DFT results

Q: What does r2SCAN+rVV10 give for neutral iron on the cobalt site in B$_{2}$CoFe$_{3}$ (Fmm2, no. 42) (+1.6% equibiaxial strain parallel to (010) ({110} of the underlying tetragonal lattice), 24-atom simulation cell, pure elements as reservoirs) (remark: doubtful: it includes the strain energy of another functional's geometry)?
A: The energy of formation is 0.07 eV.

Task: estimate the DFT-LDA result for a neutral Ti-on-Hf antisite in HfZrTiN3 (P3m1) (24-atom cell, from the pure elements) (remark: doubtful: it includes the strain energy of another functional's geometry).
Answer: energy of formation 0.52 eV

Task: estimate the DFT-LDA result for a neutral Zn vacancy in KZnBi (P4/nmm) (24-atom cell, from the pure elements) (remark: doubtful: it includes the strain energy of another functional's geometry).
Answer: energy of formation 0.57 eV

Task: estimate the DFT (PBE) result for a neutral sulfur vacancy defect in PbSSeSn (R3m, no. 160) (supercell size: 28 atoms, reference: pure elements) (remark: doubtful).
Answer: energy of formation 1.74 eV